Calculated properties

With r2SCAN+rVV10, we obtain for t-phase HfO₂ (P42/nmc) with 12.5% Tm (cation-site basis) and 3.12% compensating O vacancies (O-site basis) (stress-free, Hf₂₈Tm₄O₆₂ SQS supercell, one configuration) (remark: the tetragonal cell is distorted, and is tetragonal only on average; the atoms moved further after the cell was relaxed, which leaves some stress; nearer to cubic than to tetragonal) a theoretical density of 10.399 g/cc.